Computed values

Compound & Symmetry & Theory & Modulus of rigidity [GPa] & Modulus of elasticity in tension [GPa] \\
\hline
Li4Zr9N12 & C2/m & r2SCAN meta-GGA & 100 & 252 \\